Computed values

We ran r2SCAN meta-GGA on a (101) slab of NbPd23Sr8O32 (Imm2) and found that its surface energy is 1.42 J/m².
When a (11-20) slab of Al4CdAs4Se (R3m) is calculated with r2SCAN+rVV10, the surface energy is 0.84 J/m².